Relaxed structures from a DFT study of F on As's site in Ga3AlAs4 (P-43m)

They can include metastable forms and reference structures, such as a clean host or a free molecule. Learned potentials proposed many of the starting structures, and made any amorphous part.

A periodic cell (Al12As47FGa36, charge +1, atomic moments summing to 0.5 μB), relaxed in r2SCAN with forces of up to 0.36 eV/Å left:
96
Lattice="5.6712 11.3425 5.6712 5.6712 5.6712 -11.3425 -5.6712 11.3425 -5.6712" pbc="T T T"
As 1.42 15.621 -12.801
As 4.256 24.103 -12.743
Ga 2.846 14.188 -11.359
Al 0.023 16.999 -11.334
Ga 2.836 19.826 -11.338
Al 5.67 22.675 -11.336
Al 5.556 5.784 -11.208
F 6.132 6.974 -10.014
As 4.219 9.927 -9.984
As 1.409 12.769 -9.93
As -1.412 15.589 -9.929
As 4.257 15.597 -9.928
As 1.419 18.42 -9.924
As 7.087 18.437 -9.916
As 4.241 21.265 -9.934
As 7.075 24.102 -9.921
Ga 5.496 8.513 -8.494
Ga 2.834 11.352 -8.503
Ga 0.019 14.198 -8.5
Ga 5.676 14.168 -8.511
Ga 2.848 17.011 -8.502
Ga 8.496 17.002 -8.507
Ga 0.012 19.841 -8.5
Ga 5.65 19.842 -8.506
Ga 2.831 22.68 -8.509
Ga 8.497 22.685 -8.5
Ga 5.658 25.509 -8.503
As 7.097 9.846 -7.166
As 4.227 7.02 -7.083
As 1.429 9.914 -7.101
As -1.377 12.721 -7.094
As 4.271 12.747 -7.093
As 1.433 15.606 -7.071
As 7.083 15.591 -7.091
As 4.248 18.43 -7.074
As 9.892 18.443 -7.091
As 1.42 21.27 -7.083
As 7.046 21.29 -7.095
As 4.241 24.104 -7.08
Ga 2.837 8.496 -5.666
Al 0.043 11.323 -5.663
Al 5.675 11.286 -5.709
Ga -2.671 14.217 -5.7
Ga 2.854 14.167 -5.669
Ga 8.485 14.157 -5.674
Al 5.664 17.001 -5.673
Ga 8.446 19.843 -5.702
Ga 2.832 19.851 -5.657
Al 5.643 22.69 -5.653
Al 0.035 17.038 -5.649
As 1.433 7.058 -4.253
As -1.381 9.899 -4.27
As 4.265 9.903 -4.26
As 7.07 12.726 -4.278
As 1.438 12.752 -4.253
As 4.251 15.598 -4.251
As 7.065 18.428 -4.255
As -1.364 15.611 -4.209
As 9.884 15.572 -4.235
As 1.421 18.469 -4.2
As 4.232 21.277 -4.228
Ga 2.865 5.652 -2.818
Ga 0.028 8.479 -2.818
Ga -2.698 11.31 -2.798
Ga 2.855 11.324 -2.836
Ga 5.656 14.15 -2.846
Ga 0.059 14.173 -2.815
Ga -2.826 17.022 -2.839
Ga 2.851 17.021 -2.818
Ga 8.45 16.973 -2.836
Ga 5.658 19.844 -2.83
Ga 0.003 19.907 -2.763
Ga 2.805 22.682 -2.808
As 1.437 4.204 -1.384
As -1.409 7.076 -1.413
As 4.273 7.081 -1.404
As 1.438 9.913 -1.416
As 4.255 12.745 -1.411
As -1.368 12.777 -1.393
As 1.443 15.605 -1.397
As 7.052 15.576 -1.407
As 4.249 18.448 -1.391
As 1.382 21.382 -1.287
Al 0.027 5.664 -0.003
Ga 2.857 8.496 0.012
Al 0.033 11.318 0.015
Al 5.67 11.33 0.008
Ga 2.85 14.167 0.016
Ga 8.495 14.171 0.006
Al 5.655 17.003 0.015
Ga 2.811 19.858 0.014
As 1.424 7.085 1.414
As 4.256 9.928 1.433
As 7.079 12.753 1.422
As 4.252 15.596 1.441
Ga 5.67 14.159 2.846

A periodic cell (Al12As47FGa36, charge +2), relaxed in r2SCAN with forces of up to 0.17 eV/Å left:
96
Lattice="5.6712 11.3425 5.6712 5.6712 5.6712 -11.3425 -5.6712 11.3425 -5.6712" pbc="T T T"
As 1.368 15.558 -12.751
Ga 2.85 14.155 -11.326
Al 0.009 17.027 -11.326
Ga 2.817 19.836 -11.305
As 4.212 9.944 -9.986
As -1.428 15.595 -9.952
As 1.398 12.751 -9.937
As 4.249 15.599 -9.929
As 1.41 18.422 -9.909
As 4.246 21.268 -9.935
Ga 5.64 25.493 -8.551
Ga 2.809 11.361 -8.497
Ga 0.009 14.202 -8.529
Ga 5.669 14.191 -8.502
Ga 2.84 17.009 -8.497
Ga 5.655 19.842 -8.515
Ga 2.822 22.682 -8.52
Ga 5.4 8.746 -8.287
As 4.215 7.045 -7.085
As 1.394 9.925 -7.102
As 7.116 9.933 -7.09
As -1.413 12.715 -7.128
As 4.254 12.76 -7.1
As 1.413 15.594 -7.086
As 7.085 15.603 -7.088
As 4.247 18.431 -7.089
As 1.41 21.273 -7.094
As 7.07 21.267 -7.101
As 4.242 24.099 -7.103
Ga -2.622 14.41 -5.941
Ga 2.814 8.53 -5.663
Al 0.018 11.356 -5.665
Al 5.664 11.362 -5.664
Ga 2.842 14.181 -5.677
Ga 8.517 14.198 -5.682
Al 0.008 17.03 -5.682
Al 5.659 17.011 -5.681
Ga 2.821 19.846 -5.682
Ga 8.468 19.82 -5.709
Al 5.652 22.679 -5.691
Al -5.632 11.411 -5.64
F -4.643 12.454 -4.676
As 1.409 7.079 -4.271
As -1.407 9.89 -4.305
As 4.259 9.923 -4.261
As 1.433 12.751 -4.263
As 7.097 12.772 -4.269
As 4.25 15.6 -4.264
As 9.948 15.631 -4.273
As 7.066 18.434 -4.266
As 4.244 21.268 -4.271
As -1.42 15.603 -4.23
As 1.404 18.44 -4.249
Ga 2.851 5.687 -2.861
Ga 0.039 14.165 -2.856
Ga 5.663 14.175 -2.852
Ga 2.825 17.009 -2.852
Ga 8.469 16.992 -2.876
Ga 5.646 19.845 -2.85
Ga 2.798 22.661 -2.873
Ga 0.018 8.485 -2.824
Ga 5.669 8.512 -2.831
Ga 2.848 11.338 -2.835
Ga -0.008 19.866 -2.83
Ga -2.584 11.066 -2.585
As 1.357 4.272 -1.461
As -1.432 7.076 -1.434
As 4.247 7.09 -1.42
As 1.417 9.927 -1.425
As -1.401 12.791 -1.403
As 4.255 12.761 -1.427
As 1.409 15.596 -1.427
As 7.072 15.598 -1.428
As -1.419 18.436 -1.42
As 4.241 18.426 -1.431
As 1.4 21.297 -1.399
Al 0.004 5.704 0.002
Ga 2.843 8.52 -0.005
Al 0.023 11.331 0.02
Al 5.663 11.341 -0.014
Ga 2.829 14.17 -0.017
Ga 8.492 14.173 -0.026
Al -0.015 17.001 -0.017
Al 5.655 17.01 -0.019
Ga 2.795 19.822 -0.033
As 1.407 7.112 1.406
As 4.257 9.931 1.412
As 1.422 12.766 1.421
As 7.078 12.761 1.396
As 4.243 15.597 1.396
As 1.404 18.415 1.402
Ga 2.82 5.719 2.818
Ga 2.835 11.333 2.833
Ga 5.633 14.149 2.795
Ga 2.82 16.996 2.818
As 4.256 12.752 4.255

A periodic cell (Al12As47FGa36), relaxed in r2SCAN with forces of up to 0.25 eV/Å left:
96
Lattice="5.6712 11.3425 5.6712 5.6712 5.6712 -11.3425 -5.6712 11.3425 -5.6712" pbc="T T T"
Ga 2.829 11.34 -14.166
Ga 0.025 14.219 -14.155
As 1.51 15.782 -12.966
As 4.242 24.081 -12.75
Ga 2.832 14.271 -11.453
Al 0.054 16.974 -11.383
Ga 2.846 19.81 -11.363
Al -0.034 11.365 -11.322
Ga -2.844 14.169 -11.319
Al 5.683 22.692 -11.327
Al 5.469 5.767 -11.225
F 5.892 6.992 -10.015
As 4.2 9.94 -10
As 1.421 12.817 -9.977
As -1.394 15.591 -9.931
As 4.259 15.6 -9.95
As 1.422 18.407 -9.934
As 7.065 18.431 -9.939
As 4.24 21.265 -9.949
As 7.086 24.114 -9.906
Ga 5.425 8.532 -8.474
Ga 2.822 11.372 -8.541
Ga 0.004 14.183 -8.492
Ga 5.664 14.153 -8.538
Ga 2.845 17.001 -8.511
Ga 8.472 16.998 -8.529
Ga 0.015 19.826 -8.502
Ga 5.642 19.845 -8.516
Ga 2.84 22.683 -8.511
Ga -2.845 11.347 -8.446
As 7.084 9.833 -7.172
As 4.201 7.002 -7.067
As 1.469 9.888 -7.112
As -1.367 12.726 -7.06
As 4.258 12.743 -7.103
As 1.428 15.599 -7.073
As 7.064 15.577 -7.106
As 4.245 18.424 -7.082
As 9.858 18.441 -7.123
As 1.422 21.267 -7.079
As 7.03 21.289 -7.092
As 4.248 24.124 -7.089
Al 0.069 11.292 -5.702
Al 5.661 11.276 -5.718
Ga 8.465 14.139 -5.688
Ga 2.842 14.16 -5.666
Al 5.66 16.996 -5.681
Ga 2.833 19.847 -5.651
Ga 8.433 19.84 -5.709
Al -0.017 5.664 -5.642
Ga -2.843 8.54 -5.642
Ga 2.824 8.457 -5.63
Al 0.023 17.01 -5.635
Ga -2.724 13.755 -5.249
As -1.368 9.932 -4.272
As 4.261 9.892 -4.255
As 7.059 12.71 -4.278
As 4.251 15.592 -4.255
As 7.055 18.42 -4.258
As 1.424 7.018 -4.187
As 1.429 12.747 -4.247
As 9.852 15.537 -4.234
As -1.356 15.555 -4.221
As 1.413 18.462 -4.194
As 4.234 21.277 -4.226
Ga -2.733 11.74 -3.245
Ga -2.81 16.979 -2.866
Ga 0.044 2.838 -2.765
Ga 0.002 8.494 -2.82
Ga 2.847 11.326 -2.838
Ga 5.649 14.146 -2.846
Ga 0.087 14.211 -2.773
Ga 2.863 17.029 -2.819
Ga 8.434 16.962 -2.838
Ga 5.66 19.849 -2.829
Ga -0.002 19.904 -2.752
Ga 2.843 5.553 -2.732
As -1.402 7.066 -1.41
As 4.276 7.056 -1.401
As 1.441 9.901 -1.413
As 4.255 12.737 -1.404
As -1.378 12.772 -1.442
As 1.483 15.625 -1.365
As 7.043 15.564 -1.397
As 4.252 18.452 -1.386
As 1.366 21.387 -1.272
As 1.518 4.042 -1.211
Al 0.055 5.62 -0.028
Ga 2.86 8.482 0.008
Al 0.007 11.328 -0.029
Al 5.678 11.335 0.019
Ga 2.87 14.17 0.037
As 1.428 7.061 1.408
As 4.258 9.919 1.432
As 7.089 12.747 1.447
As 4.279 15.585 1.472

A periodic cell (Al12As47FGa36, charge -2), relaxed in r2SCAN with forces of up to 0.14 eV/Å left:
96
Lattice="5.6712 11.3425 5.6712 5.6712 5.6712 -11.3425 -5.6712 11.3425 -5.6712" pbc="T T T"
F 0.619 18.054 -16.377
Ga 0.059 14.236 -14.109
As 1.509 15.772 -12.913
Ga 2.771 14.236 -11.458
Al 0.03 16.919 -11.36
Ga 2.9 8.474 -11.312
Al 0.03 11.341 -11.334
Ga -2.81 14.167 -11.316
Ga 2.883 19.925 -11.309
As 1.5 12.726 -9.955
As 4.221 15.605 -9.98
As 1.412 18.443 -9.962
As 4.426 9.751 -9.852
As -1.399 15.57 -9.884
As 4.293 21.317 -9.876
Ga 5.638 14.179 -8.551
Ga 2.853 5.668 -8.493
Ga 0.032 8.497 -8.489
Ga 2.924 11.239 -8.548
Ga -2.816 11.34 -8.495
Ga 0.044 14.117 -8.528
Ga 2.826 17.024 -8.54
Ga 5.698 19.861 -8.487
Ga 2.844 22.71 -8.478
Ga 5.934 8.273 -8.328
As 1.464 9.9 -7.078
As -1.34 12.712 -7.099
As 4.242 12.757 -7.11
As 1.417 15.599 -7.109
As 7.055 15.585 -7.118
As 4.257 18.429 -7.101
As 1.412 21.267 -7.093
As 7.134 21.255 -7.056
As 4.281 24.108 -7.073
As 4.249 7.039 -7.017
As 7.107 10.02 -7.005
Ga 2.818 14.169 -5.681
Ga 8.475 14.166 -5.673
Al 5.671 17.012 -5.68
Al 0.031 17.055 -5.697
Ga 2.865 19.872 -5.677
Al 0.014 5.671 -5.648
Ga 2.822 8.446 -5.636
Ga -2.761 8.562 -5.613
Al -0.01 11.248 -5.647
Al 5.648 11.385 -5.644
Ga -2.657 13.937 -5.415
As 4.237 9.929 -4.258
As 1.385 12.772 -4.26
As 4.252 15.597 -4.262
As 1.45 18.447 -4.277
As 7.098 18.411 -4.255
As 1.396 7.056 -4.18
As -1.559 10.098 -4.168
As 7.068 12.774 -4.224
As 9.893 15.544 -4.245
As -1.335 15.69 -4.242
As 4.286 21.267 -4.247
Ga -3.316 12.708 -3.315
Ga 5.664 8.497 -2.856
Ga -0.106 8.561 -2.905
Ga 0.004 19.84 -2.868
Ga 0.035 2.804 -2.777
Ga 2.8 5.566 -2.755
Ga -2.814 5.679 -2.822
Ga 2.809 11.354 -2.847
Ga 5.67 14.203 -2.811
Ga 0.036 14.255 -2.795
Ga -2.819 17.038 -2.823
Ga 2.867 17.04 -2.83
As 1.366 9.935 -1.453
As -1.514 12.858 -1.52
As -1.39 7.072 -1.396
As 4.236 7.083 -1.433
As 4.247 12.76 -1.416
As 1.471 15.644 -1.383
As 7.101 15.596 -1.389
As -1.401 18.447 -1.404
As 4.274 18.44 -1.396
As 1.434 21.219 -1.449
As 1.495 4.079 -1.251
Al -0.12 11.367 -0.123
Al 0.021 5.587 0.016
Ga 2.797 8.508 -0.036
Al 5.668 11.342 -0.003
Ga 2.858 14.19 0.025
Al 0.037 17.053 0.031
As 1.321 12.765 1.319
As 1.41 7.078 1.405
As 4.23 9.916 1.382
As 7.094 12.743 1.423
As 1.444 18.464 1.442
As 4.294 15.584 1.455
Ga 2.724 11.328 2.721
As 4.133 12.709 4.128
Al 5.467 11.178 5.466

A periodic cell (Al12As47FGa36, charge -1, atomic moments summing to 0.6 μB), relaxed in r2SCAN with forces of up to 0.20 eV/Å left:
96
Lattice="5.6712 11.3425 5.6712 5.6712 5.6712 -11.3425 -5.6712 11.3425 -5.6712" pbc="T T T"
As 1.351 15.555 -12.732
Al -0.059 17.055 -11.373
Ga 2.78 19.873 -11.382
Ga 2.885 8.514 -11.314
Ga -2.835 14.17 -11.331
Ga 2.812 14.162 -11.324
As 4.293 9.943 -9.928
As 1.383 12.759 -9.904
As -1.424 15.609 -9.926
As 4.237 15.613 -9.941
As 1.393 18.433 -9.944
As 4.249 21.244 -9.949
Ga 6.027 8.408 -8.894
Ga 2.865 5.693 -8.463
Ga 0.015 8.498 -8.512
Ga 2.846 11.331 -8.537
Ga -2.789 11.365 -8.478
Ga -0.077 14.15 -8.461
Ga 5.667 14.19 -8.528
Ga 2.807 17.019 -8.515
Ga 5.676 19.839 -8.513
Ga 2.83 22.662 -8.521
Ga 5.635 25.471 -8.512
As 4.366 7.164 -7.217
As 1.418 9.937 -7.099
As 7.067 9.933 -7.147
As 4.244 12.768 -7.107
As 1.386 15.597 -7.099
As 7.086 15.6 -7.09
As 4.247 18.425 -7.094
As 7.106 21.241 -7.087
As 1.407 21.265 -7.088
As 4.245 24.059 -7.076
As -1.544 12.837 -6.974
Ga 2.882 8.479 -5.75
Al 5.669 11.329 -5.715
Al -0.026 11.383 -5.733
Ga 2.827 14.185 -5.692
Ga 8.482 14.161 -5.673
Al -0.037 17.003 -5.678
Al 5.679 17.022 -5.671
Ga 2.833 19.847 -5.669
Al 5.687 22.657 -5.666
Al -5.558 11.168 -5.559
Ga -3.218 14.087 -5.31
As 1.438 7.091 -4.289
As -1.388 9.887 -4.324
As 4.247 9.926 -4.289
F -4.325 11.442 -4.325
As 7.071 12.735 -4.266
As 1.403 12.762 -4.282
As -1.466 15.607 -4.277
As 4.259 15.592 -4.269
As 1.411 18.406 -4.273
As 7.108 18.42 -4.251
As 9.877 15.552 -4.23
As 4.258 21.26 -4.249
Ga 0.019 8.494 -2.862
Ga 2.832 11.348 -2.868
Ga -0.029 14.205 -2.893
Ga 0.001 19.833 -2.864
Ga 0.035 2.84 -2.784
Ga 2.809 5.663 -2.828
Ga 5.655 8.515 -2.849
Ga -2.791 11.118 -2.793
Ga 5.676 14.174 -2.841
Ga -2.819 17.034 -2.822
Ga 2.829 16.989 -2.845
As -1.48 12.771 -1.487
As 1.443 21.224 -1.466
As 1.42 4.273 -1.381
As -1.437 7.119 -1.44
As 4.24 7.1 -1.429
As 1.406 9.943 -1.438
As 4.253 12.753 -1.425
As 1.402 15.576 -1.421
As 7.095 15.587 -1.416
As -1.41 18.449 -1.413
As 4.273 18.388 -1.43
Al -0.03 5.698 -0.035
Ga 2.818 8.519 -0.006
Al -0.025 11.355 -0.029
Al 5.678 11.352 0.005
Ga 2.837 14.169 0.004
Al -0.009 17.005 -0.011
Al 5.68 16.986 0.015
Ga 2.835 19.799 -0.04
As 1.409 7.098 1.407
As 4.256 9.931 1.411
As 1.434 12.737 1.43
As 7.096 12.751 1.435
As 4.263 15.569 1.436
As 1.414 18.409 1.411
Ga 2.838 17.001 2.834
Ga 2.901 11.347 2.898
As 4.378 12.726 4.379

A periodic cell (Al12As47FGa36, charge +1, atomic moments summing to 0.4 μB), relaxed in r2SCAN with forces of up to 0.29 eV/Å left:
96
Lattice="5.6712 11.3425 5.6712 5.6712 5.6712 -11.3425 -5.6712 11.3425 -5.6712" pbc="T T T"
As 1.425 15.616 -12.797
As 4.25 24.095 -12.745
Ga 2.857 14.189 -11.356
Al 0.023 17.001 -11.336
Ga 2.834 19.827 -11.337
Al 5.67 22.68 -11.333
Al 5.558 5.785 -11.208
F 6.13 6.975 -10.017
As 4.221 9.928 -9.985
As 1.427 12.762 -9.942
As -1.405 15.582 -9.93
As 4.265 15.597 -9.925
As 1.422 18.417 -9.917
As 7.088 18.432 -9.913
As 4.24 21.266 -9.934
As 7.083 24.1 -9.916
Ga 5.49 8.518 -8.49
Ga 2.835 11.347 -8.504
Ga 0.028 14.19 -8.509
Ga 5.674 14.168 -8.507
Ga 2.848 17.007 -8.498
Ga 8.498 17 -8.507
Ga 0.007 19.839 -8.5
Ga 5.65 19.846 -8.51
Ga 2.83 22.679 -8.505
Ga 8.496 22.675 -8.5
Ga 5.66 25.512 -8.507
As 7.095 9.843 -7.162
As 4.221 7.021 -7.081
As 1.432 9.91 -7.092
As -1.378 12.725 -7.1
As 4.263 12.744 -7.091
As 1.427 15.601 -7.07
As 7.078 15.591 -7.087
As 4.248 18.432 -7.079
As 9.892 18.439 -7.089
As 1.416 21.263 -7.082
As 7.046 21.282 -7.088
As 4.242 24.105 -7.082
Ga 2.833 8.493 -5.658
Al 0.042 11.332 -5.666
Al 5.677 11.293 -5.71
Ga -2.674 14.233 -5.717
Ga 2.853 14.174 -5.667
Ga 8.483 14.158 -5.677
Al 5.662 17.007 -5.674
Ga 8.448 19.842 -5.699
Ga 2.833 19.852 -5.658
Al 5.645 22.692 -5.655
Al 0.038 17.041 -5.646
As -1.377 9.898 -4.276
As 4.268 9.905 -4.263
As 1.445 12.747 -4.251
As 7.076 12.723 -4.273
As 7.066 18.425 -4.25
As 1.425 7.057 -4.239
As -1.364 15.609 -4.212
As 4.257 15.599 -4.248
As 9.884 15.571 -4.236
As 1.418 18.475 -4.197
As 4.238 21.273 -4.231
Ga 2.864 5.647 -2.819
Ga 0.027 8.488 -2.814
Ga -2.695 11.301 -2.797
Ga 2.857 11.324 -2.833
Ga 5.655 14.149 -2.848
Ga 0.063 14.175 -2.819
Ga 2.844 17.021 -2.824
Ga 8.45 16.973 -2.836
Ga 5.66 19.848 -2.83
Ga -0.001 19.907 -2.76
Ga 2.806 22.681 -2.812
As 1.424 4.213 -1.387
As -1.41 7.073 -1.42
As 4.27 7.074 -1.401
As 1.44 9.913 -1.408
As 4.253 12.746 -1.406
As -1.372 12.78 -1.399
As 1.439 15.605 -1.393
As 7.047 15.574 -1.406
As 4.245 18.445 -1.399
As 1.377 21.382 -1.29
Al 0.022 5.671 -0.002
Ga 2.86 8.499 0.015
Al 0.028 11.325 0.011
Al 5.674 11.336 0.004
Ga 2.846 14.171 0.017
Ga 8.493 14.174 0.002
Al 5.654 17.011 0.012
Ga 2.81 19.861 0.008
As 1.423 7.085 1.416
As 4.266 9.929 1.432
As 7.081 12.755 1.426
As 4.258 15.594 1.438
Ga 2.839 5.675 2.83
Ga 5.667 14.16 2.846

A periodic cell (Al6As23FGa18, charge +2), relaxed in r2SCAN with forces of up to 0.27 eV/Å left:
48
Lattice="-5.6712 -5.6712 5.6712 -5.6712 5.6712 5.6712 -5.6712 0 -11.3425" pbc="T T T"
As -6.997 -1.347 -9.954
As -7.117 1.353 -7.059
Ga -8.405 -2.759 -5.871
Al -11.214 -5.559 -5.695
Al -11.324 0.006 -5.682
Ga -8.546 2.822 -5.67
Al -5.665 -0.025 -5.635
F -10.087 -4.447 -4.929
As -9.926 1.396 -4.252
As -7.121 -1.48 -4.238
As -4.238 1.368 -4.229
Ga -11.341 2.836 -2.877
Ga -8.502 0.003 -2.849
Ga -2.804 -0.043 -2.818
Ga -5.636 2.794 -2.819
Ga -11.627 -2.589 -2.574
As -12.739 1.36 -1.459
As -15.587 -1.421 -1.42
As -9.883 -1.431 -1.398
As -4.239 -1.43 -1.414
As -7.079 1.393 -1.428
As -9.952 4.203 -1.385
Ga -8.514 -2.887 0.04
Al -11.309 0.017 0.018
Al -5.67 -0.027 -0.006
Ga -8.46 2.801 0.025
As -12.719 -1.467 1.376
As -7.09 -1.441 1.403
As -9.891 1.397 1.435
As -4.259 1.396 1.413
As -7.056 4.25 1.417
Ga -5.691 -2.875 2.797
Ga -8.479 -0.03 2.848
Ga -2.833 -0.029 2.788
Ga -11.293 2.816 2.827
Ga -5.663 2.822 2.834
Ga -13.897 -0.296 3.106
As -7.069 -4.266 4.245
As -4.294 -1.434 4.215
As -9.913 -1.432 4.25
As -12.722 1.432 4.275
As -7.068 1.408 4.25
Ga -8.527 -2.893 5.641
Al -11.288 -0.012 5.691
Ga -8.441 2.867 5.656
As -7.105 -1.429 7.024
As -9.878 1.444 7.072
Ga -8.532 -0.028 8.476

A periodic cell (Al6As23FGa18, charge -2), relaxed in r2SCAN with forces of up to 0.41 eV/Å left:
48
Lattice="-5.6712 -5.6712 5.6712 -5.6712 5.6712 5.6712 -5.6712 0 -11.3425" pbc="T T T"
Ga -8.49 -0.079 -8.403
As -6.922 1.473 -7.283
As -9.849 -1.543 -6.878
Al -5.664 -0.012 -5.784
Ga -8.418 2.777 -5.772
Ga -8.795 -3.207 -4.741
F -10.557 -5.22 -4.524
As -7.081 -1.399 -4.254
As -9.898 1.437 -4.279
As -12.766 -1.338 -4.24
Ga -10.962 -2.749 -3.213
Ga -5.628 -2.751 -2.826
Ga -2.804 0.038 -2.844
Ga -14.116 0.073 -2.76
Ga -8.436 0.061 -2.835
Ga -11.348 2.819 -2.795
As -9.834 4.428 -1.63
As -7.019 -4.205 -1.414
As -4.213 -1.375 -1.404
As -9.858 -1.343 -1.421
As -7.046 1.478 -1.4
As -12.829 1.515 -1.248
Al -11.316 0.028 -0.052
Ga -8.542 2.943 -0.096
Ga -8.48 -2.811 -0.015
Al -5.663 0.014 0.008
As -12.692 -1.445 1.338
As -9.915 -4.269 1.379
As -7.063 -1.411 1.443
As -4.228 1.372 1.443
As -9.921 1.483 1.383
As -7.092 4.268 1.393
Ga -14.019 0.34 2.44
Ga -11.31 -2.824 2.804
Ga -8.497 0.047 2.8
Ga -5.66 2.831 2.785
Ga -5.613 -2.779 2.911
As -9.905 -1.399 4.242
As -7.081 1.438 4.231
As -4.237 4.217 4.209
As -7.067 -4.24 4.282
Al -5.66 0.004 5.645
Al -5.842 5.417 5.596
Ga -8.488 -2.811 5.719
Al -11.339 0.011 5.667
Ga -8.578 2.758 5.671
As -9.971 1.393 7.132
As -7.206 4.116 7.107

A periodic cell (Al6As23FGa18, charge -2), relaxed in r2SCAN with forces of up to 0.28 eV/Å left:
48
Lattice="-5.6712 -5.6712 5.6712 -5.6712 5.6712 5.6712 -5.6712 0 -11.3425" pbc="T T T"
Ga -8.484 0.027 -8.437
As -6.981 1.519 -7.206
As -9.891 -1.386 -7.026
Ga -8.475 2.785 -5.767
Al -5.701 0.089 -5.686
Al -11.232 5.584 -5.54
Ga -8.843 -3.058 -5.275
As -7.121 -1.344 -4.325
As -9.919 1.481 -4.282
As -12.729 -1.326 -4.249
Ga -11.049 -3.076 -3.337
Ga -5.69 -2.729 -2.93
Ga -8.495 0.047 -2.857
Ga -14.137 0.074 -2.848
Ga -2.752 0.071 -2.788
Ga -11.401 2.781 -2.829
As -7.135 -4.185 -1.522
As -9.96 -1.422 -1.55
As -4.254 -1.361 -1.448
As -7.073 1.482 -1.428
As -9.98 4.266 -1.415
As -12.855 1.526 -1.338
Ga -8.539 -2.738 -0.063
Al -11.334 0.039 -0.138
Al -5.649 0.069 -0.009
Ga -8.517 2.879 -0.007
As -12.692 -1.44 1.31
As -9.861 -4.215 1.409
As -7.076 -1.365 1.391
As -1.458 -1.421 1.434
F -15.616 0.01 1.359
As -9.948 1.444 1.372
As -4.211 1.454 1.406
As -7.08 4.317 1.382
Ga -11.301 -2.804 2.807
Ga -14.083 -0.2 2.849
Ga -8.506 0.063 2.797
Ga -5.647 2.891 2.782
Ga -5.637 -2.743 2.866
As -9.911 -1.363 4.233
As -7.091 1.498 4.205
As -6.965 -4.212 4.366
Al -11.365 0.076 5.609
Al -5.684 0.063 5.635
Ga -8.459 -2.74 5.697
Ga -8.532 2.876 5.65
As -9.959 1.472 7.07
As -9.903 -1.388 9.881

A periodic cell (Al6As23FGa18, charge -1, atomic moments summing to 0.6 μB), relaxed in r2SCAN with forces of up to 0.21 eV/Å left:
48
Lattice="-5.6712 -5.6712 5.6712 -5.6712 5.6712 5.6712 -5.6712 0 -11.3425" pbc="T T T"
As -7.013 -1.285 -9.935
Ga -8.499 0.01 -8.488
As -7.067 1.465 -7.15
Al -5.731 0.012 -5.68
Ga -8.531 2.855 -5.731
Ga -8.839 -2.969 -5.607
Al -11.036 -5.24 -5.257
As -7.198 -1.459 -4.325
As -9.937 1.447 -4.266
As -4.216 1.377 -4.262
Ga -11.305 -3.087 -3.301
Ga -5.705 -2.811 -2.912
Ga -8.536 -0.021 -2.856
Ga -2.767 0.018 -2.778
Ga -11.391 2.841 -2.843
Ga -5.617 2.78 -2.846
As -10.02 -1.523 -1.598
As -7.122 -4.233 -1.466
As -4.28 -1.394 -1.437
As -7.099 1.411 -1.43
As -12.83 1.458 -1.392
As -15.643 -1.245 -1.302
As -9.957 4.195 -1.345
Ga -8.585 -2.804 -0.07
Al -11.353 -0.032 -0.113
Al -5.676 0.034 0.014
Ga -8.491 2.811 0.045
As -12.662 -1.512 1.363
As -7.135 -1.407 1.376
As -9.952 1.379 1.383
As -4.256 1.47 1.44
As -7.06 4.288 1.417
F -15.339 0.067 1.539
Ga -5.72 -2.802 2.829
Ga -8.518 0.022 2.83
Ga -5.633 2.939 2.89
Ga -13.992 -0.319 2.984
As -9.946 -1.397 4.24
As -4.314 -1.359 4.229
As -7.107 1.493 4.233
As -7.002 -4.233 4.352
Ga -8.512 -2.795 5.65
Al -11.334 0.059 5.657
Al -5.715 0.061 5.652
Ga -8.477 2.935 5.683
As -7.128 -1.356 7.054
As -9.916 1.485 7.086
Ga -8.519 0.012 8.521

A periodic cell (Al6As23FGa18, charge +1, atomic moments summing to 0.5 μB), relaxed in r2SCAN with forces of up to 0.37 eV/Å left:
48
Lattice="-5.6712 -5.6712 5.6712 -5.6712 5.6712 5.6712 -5.6712 0 -11.3425" pbc="T T T"
As -7.114 1.371 -7.064
Ga -8.278 -2.653 -5.866
Al -5.622 -0.018 -5.681
Al -11.338 0.021 -5.648
Ga -8.499 2.866 -5.632
F -10.547 -4.406 -4.732
As -4.232 1.393 -4.251
As -12.733 4.266 -4.255
As -7.045 -1.417 -4.199
As -9.917 1.421 -4.238
Ga -2.818 -0.03 -2.852
Ga -8.495 0.02 -2.825
Ga -11.306 2.873 -2.826
Ga -11.572 -2.651 -2.636
As -15.603 -1.383 -1.363
As -9.875 -1.448 -1.415
As -4.224 -1.417 -1.407
As -12.707 1.361 -1.432
As -7.064 1.415 -1.415
As -9.874 4.271 -1.427
Ga -8.465 -2.887 0.018
Al -11.31 -0.036 0.04
Al -5.663 -0.012 0.003
Ga -8.477 2.836 0.002
As -12.728 -1.43 1.448
As -7.086 -1.421 1.417
As -9.884 1.406 1.415
As -4.261 1.412 1.435
As -7.059 4.244 1.425
Ga -11.306 -2.851 2.836
Ga -5.691 -2.869 2.809
Ga -8.484 -0.009 2.848
Ga -2.842 -0.029 2.813
Ga -14.14 0.069 2.805
Ga -11.282 2.8 2.87
Ga -5.659 2.848 2.866
As -7.115 -4.253 4.216
As -9.916 -1.42 4.26
As -4.302 -1.432 4.256
As -12.702 1.41 4.279
As -7.076 1.419 4.263
Ga -8.532 -2.873 5.649
Al -5.712 -5.586 5.666
Al -11.316 -0.012 5.687
Ga -8.482 2.837 5.68
As -7.118 -1.417 7.061
As -9.903 1.414 7.094
Ga -8.54 -0.003 8.521
